At the a mean-field microkinetic model on rev-vdW-DF2 (worse than guessing on published processes) level, thermal (plasma-free) ALD of Mo on Mo(110), MoOCl4 + O2 chemistry (doses: 10 Pa for 2 s then 100 Pa for 10 s, with 5 s purges) (remark: this model missed its lab check; saturation is unsure, as dense layers rebuild the surface; no growth of Mo, with solid MoO2 favoured; that may be false, as this functional puts deposition too far uphill) shows a net growth per cycle (GPC) of Mo at 100 °C of 0.00 atoms/nm², a net growth per cycle (GPC) of Mo at 200 °C of 0.00 atoms/nm², a net growth per cycle (GPC) of Mo at 300 °C of 0.00 atoms/nm² and a net growth per cycle (GPC) of Mo at 400 °C of 0.00 atoms/nm².